compound & system & functional & remark & log10 of the rate constant of the reverse reaction in s⁻¹ at 250 °C & decadic logarithm of the reaction probability per incident molecule at 250 °C \\
\hline
Cu(100) (clean surface) & reaction Ru(EtCp)2 → C14H17Ru* + H* (by C-H scission; Ru(EtCp)2 = bis(ethylcyclopentadienyl)ruthenium), 1.01 nm² surface unit cell, gas-phase pressure of 10 Pa & transition-state theory on optB88-vdW//r2SCAN+rVV10 & r2SCAN+rVV10 missed its lab check on sticking probabilities & 4.9 & -4.8 \\